First-principles data

manganese platinum antimonide MnPtSb in P4/nmm, No. 129
functional: GGA-PBEsol
remark: doubtful
electronic DOS in a window of about ±0.4 eV centered on the Fermi energy: 0.498 states/eV per atom